Computed values

Cu1 Se2 Y1 (P3m1) was studied in Boltzmann equation in PBEsol, where its average lattice thermal conductivity at 300 K from the Boltzmann transport equation (PBEsol) equals 4.38 W m-1 K-1.